According to RPBE, the Σ11 (332)[1-10] symmetric tilt grain boundary in rock-salt HfN (remark: not checked against measurements; may depend on the cell's size) has a specific grain boundary energy of 1.414 J m-2.